crystal & case & method & remark & Arrhenius activation energy E$_{a}$,des for desorption of the intact molecule, T = 400 °C [eV] & log10[k$_{des}$,mol (s⁻¹)] at 250 °C & log10[k$_{des}$,mol (s⁻¹)] at 400 °C & log10[k$_{des}$,mol (s⁻¹)] at 550 °C \\
\hline
a-Al$_{2}$O$_{3}$ slab with 7.2 surface OH per nm² & MoCl5 adsorbed on a full inhibitor layer of phenol (bound by phenol + OH* → C6H5O* + H2O; 3.6 per nm²), 1.11 nm² periodic slab model & transition-state theory on HSE06-D3(BJ)//r2SCAN+rVV10 & not checked against measurements; one patch of a glass that a learned potential made; the slab has a lower form; with estimated vibrations & 0.62 & 10.5 & 11.9 & 12.7 \\